Compound	Space group	System	Method	Remark	Result	experiment
μ-Nb6Co7	-	-	DFT-r2SCAN	-	compression modulus 200 GPa	-
WRuP	Pnma	-	DFT-r2SCAN	-	average volume per atom 13.4 A^3/atom	-
W3Cr5(011) slab	Amm2	no spin	DFT-PBEsol	-	surface energy γ 3.71 J/m²	-
Ag16Hg7PdGe8S32	P1	-	r2SCANh	the magnetic order is undecided	largest local moment 0.87 Bohr magnetons; μ_0M_s 0.02 T	-
FePt2	I4_1/amd	-	DFT-r2SCAN	-	largest local moment 3.41 Bohr magnetons; μ_0M_s 1.08 T; magnitude of the spin polarization at the Fermi level 32 %; E(lowest non-FM order) − E(FM) 13 meV per magnetic atom	-
Li2ZnGeO4	Pc	(10-2) surface	r2SCAN+rVV10	-	surface energy γ 1.29 J/m²	-
Ba3SiS5	Pnma	-	DFT-r2SCAN	-	D_calc 4.04 g/cm3; signed distance to the hull of all other phases (positive above) -10 meV/atom; cohesive energy of the solid 4.86 eV per atom	density = 4.04 g/cm³ (X-ray diffraction)
D024 TiNi3	-	rich: Ni	DFT-r2SCAN	-	γ (most stable face and termination, Ni-rich limit) 2.39 J/m²; Ni-rich-limit work function ϕ of the energetically favoured termination of the easiest-to-form face 5.07 eV	-
half-Heusler NbCoSb	-	-	DFT-r2SCAN	-	formation energy per atom -0.20 eV per atom	-
Fe2ScSe4	P-1	-	DFT-r2SCAN	-	average volume per atom 21.6 A^3/atom	-
La16Pd31B32C16Sb	I-42m	-	DFT-r2SCAN	-	magnetic moment per atom 0.00 Bohr magnetons per atom	-
Nb2Co3Ge	P63/mmc	(21-30) surface, no spin	DFT-PBEsol	-	surface energy γ 2.74 J/m²	-
La11CeAu12Bi16	P-4	-	HSEsol	-	calculated band gap Eg 0.98 eV	-
BaCuSiTe3	Pc	-	DFT-r2SCAN	-	average volume per atom 32.1 A^3/atom	-
V4Ru5Zn	R-3m	-	DFT-r2SCAN	-	compression modulus 254 GPa	-
Er3Rh2In3	P-62m	(11-20) surface	DFT-r2SCAN	-	surface energy γ 1.26 J/m²	-